Simulation summary

rhombohedral GaAlLu₂O₆ (No. 146); DFT (PBE); energy of mixing from LuAlO3 and LuGaO3 in the R32 structure: -3.178 meV/atom